Computed values

crystal & case & functional & remark & minimum nonbonded Ta(ads)···O(surf) distance [Å] & largest change in Ta-Cl bond length on adsorption [Å] \\
\hline
TaCl5 adsorbed on 4H-SiC(0001), with one OH on each top Si atom & coverage 1.02 per nm², intact & r2SCAN+rVV10 & an idealized termination & 3.60 & 0.040 \\